V_O + S near the interface of a-HfO2 on a-In2O3 (2.0 Å from interface 1 on the amorphous HfO2 side) was studied in HISS (remark: one site in one model; shallow levels aren't counted; includes a wider rearrangement of the stack; a more oxidized form may be more stable), where its stable charge state at the VBM of amorphous In2O3 equals 6 e.